Simulation summary

* rhombohedral magnesium calcium selenide (MgCaSe2) (space group R3m): DFT-PBEsol (remark: doubtful) hole mass (harmonic mean over directions) 1.251 m_e
* InS3 (space group P1): rVV10 hole mass (harmonic mean over directions) 1.333 m_e, shear modulus (Hill average) 8.34 GPa, Young's modulus (Hill average) 22.19 GPa, highest zone-centre vibration of the computed cell 423.4 cm⁻¹, Poisson's ratio (Hill average) 0.330
* triclinic ordered BaSrTiSe3.5S0.5 (space group P1): DFT (LDA) (remark: doubtful) hole mass (harmonic mean over directions) 1.253 m_e
* orthorhombic zinc hafnium oxide (Zn2HfO4) (space group Imma): DFT-r2SCAN hole mass (harmonic mean over directions) 1.462 m_e